Computed values

With LAK, we obtain for a (110)-oriented half-Heusler TaFeSb surface (10.4 Å film) a vacuum work function of 4.09 eV. With GGA-PBE, we obtain for the (10-10) surface of Ti3CN2 [P-3m1] (5.2 Å film) a vacuum work function of 3.81 eV. With r²SCAN, we obtain for a (110)-oriented tetragonal Ru2Co3Si5 surface [P4/mmm] (8.1 Å film) a vacuum work function of 4.75 eV. With PBE+D3, we obtain for a (10-10)-oriented rhombohedral GaAl surface [R-3m] (6.7 Å film) a vacuum work function of 4.33 eV. With GGA-PBEsol, we obtain for the point defect As_Se (6-fold site) in a sheet of Sb2SeTe2 (1 in 4) (remark: doubtful) a vacuum work function of 5.03 eV. With GGA-PBE, we obtain for the (010) surface of WP2 [Cmc21] (5.6 Å film) a vacuum work function of 5.07 eV. Calculations on a (110)-oriented cubic VPtSi surface [F-43m] (6.2 Å film) with GGA-PBE (remark: doubtful) yield a vacuum work function of 4.61 eV. With BLYP, we obtain for a (0001) film of Ru (about 11 Å thick, with Pt for the outermost Ru) a vacuum work function of 5.13 eV. With LDA, we obtain for a (100)-oriented orthorhombic TiGeSi surface [Fdd2] (3.7 Å film) a vacuum work function of 4.25 eV. With LDA, we obtain for a film, in (001) orientation, of WGeSi (about 12 Å thick ({101} on the underlying tetragonal axes)) a vacuum work function of 5.10 eV. Calculations on the (110) surface of MnCoPdNi [Pmm2] (4.2 Å film) with GGA-PBEsol yield a vacuum work function of 4.88 eV. Calculations on a (010)-oriented rhombohedral InGaN2 surface [R-3m] (6.4 Å film) with GGA-PBE yield a vacuum work function of 4.65 eV. With GGA-PBE, we obtain for a (11-20)-oriented trigonal Sn2GePb surface [P3m1] (9.2 Å film) a vacuum work function of 3.87 eV. Calculations on a (0001)-oriented hexagonal LuAl3 surface [P63/mmc] (9.2 Å film) with LDA yield a vacuum work function of 4.16 eV. Calculations on the point defect O_N in a sheet of Y2BNBr2 (1 in 4) with PW91 yield a vacuum work function of 4.52 eV. With GGA-PBE, we obtain for a (10-10)-oriented delafossite CuInO2 surface (3.9 Å film) a vacuum work function of 5.57 eV. Calculations on a (100)-oriented monoclinic MoRuNi surface [C2/m] (9.3 Å film) with r2SCAN+rVV10 yield a vacuum work function of 4.48 eV. With AM05, we obtain for the (100) surface of WMoSi4 [C2/m] (7.8 Å film) a vacuum work function of 4.36 eV. Calculations on a (001)-oriented NaCl-type YSe surface (17.1 Å film) with GGA-PBE yield a vacuum work function of 2.79 eV. With PBE+D3(BJ), we obtain for a 2D form of tetragonal SnCuO2 [P4mm] (2 layers) (remark: doubtful: the k-mesh, or the interpolation on it, may be too coarse) a vacuum work function of 5.12 eV. Calculations on a (100)-oriented orthorhombic PdPtSi2 surface [Pmn21] (3.6 Å film) with revPBE yield a vacuum work function of 4.80 eV. With PBE+D3(BJ), we obtain for a 2D form of monoclinic CuClBr [Cm] (2 layers) (remark: doubtful) a vacuum work function of 6.50 eV. Calculations on a (100)-oriented orthorhombic W2CoB2 surface [Immm] (7.9 Å film) with LDA yield a vacuum work function of 4.99 eV. Calculations on a 2D form of monoclinic HfTaS2Te2 [P2/m] (2 layers) with LDA yield a vacuum work function of 4.90 eV. With WC, we obtain for a (110) film of CaAu2Cd (about 7 Å thick) a vacuum work function of 3.41 eV. Calculations on a (100)-oriented monoclinic VW3Ge2Si6 surface [C2/m] (7.9 Å film) with GGA-PBE yield a vacuum work function of 4.46 eV. Calculations on a (010)-oriented orthorhombic Ti9Se2 surface [Pbam] (15.3 Å film) with GGA-PBEsol yield a vacuum work function of 3.93 eV. With GGA-PBE, we obtain for a 2D form of ZrSnS2Se2 (remark: doubtful: the k-mesh, or the interpolation on it, may be too coarse) a vacuum work function of 5.95 eV. With GGA-PBEsol, we obtain for a (010)-oriented orthorhombic HfZr2N3 surface [Immm] (4.5 Å film) a vacuum work function of 2.67 eV. Calculations on a 2D form of rhombohedral CuAlPBr [R3m] (4 layers) with rev-vdW-DF2 (remark: doubtful) yield a vacuum work function of 4.62 eV. Calculations on a (001)-oriented orthorhombic Zn2Al3 surface [Immm] (14.1 Å film) with optB88-vdW yield a vacuum work function of 4.30 eV. Calculations on a film, in (111) orientation, of MgAg3 (about 9 Å thick, with Cd for the outermost Ag) with PBEsol+D3 yield a vacuum work function of 4.28 eV.